{"compound": "TiAg₂Al", "space_group": "P4/mmm, No. 123", "system": "(110) surface plane, 4.2 Å film", "method": "DFT-PBEsol", "surface energy σ [J/m²]": 1.36}
{"compound": "RhNi₄Cu₄", "space_group": "I4/mmm, No. 139", "system": "(100) surface plane, 7.6 Å film", "method": "DFT-HSE06", "remark": "doubtful: the run may have ended in a false, metastable or unconverged electronic or spin state", "vacuum work function [eV]": 4.22}
{"compound": "V₈Ir", "space_group": "I4/mmm, No. 139", "system": "(110) surface plane, 6.3 Å film", "method": "DFT-HSE06", "remark": "doubtful: it includes the strain energy of another functional's geometry", "surface energy σ [J/m²]": 3.21}
{"compound": "Ta₅WMo₄", "space_group": "P4/mmm, No. 123", "system": "(110) surface plane, 9.0 Å film", "method": "SevenNet-l3i5 (machine-learned potential)", "surface energy σ [J/m²]": 2.41}
{"compound": "ScHfIrRh", "space_group": "F-43m", "system": "Ni substituting for Rh, 1 in 8", "method": "DFT-HSE06", "electronic density of states near the Fermi level (within about 0.4 eV) [states/eV per atom]": 0.465}
{"compound": "Ca₃SiO", "space_group": "Imma, No. 74", "system": "potassium-on-calcium substitution (11-fold site), 1 in 18", "method": "DFT-r2SCAN", "substitutional energy [eV]": 2.07}
{"compound": "HfPdCuGa", "space_group": "F-43m, No. 216", "system": "molybdenum-on-hafnium substitution, 1 in 8", "method": "DFT-r2SCAN", "substitutional energy [eV]": 2.27}
{"compound": "Sc₅Al₃N₈", "space_group": "P2/m, No. 10", "system": "oxygen-on-nitrogen substitution (site 2 of 4), 1 in 16", "method": "MACE-MPA-0 (machine-learned potential)", "substitutional energy [eV]": -3.17}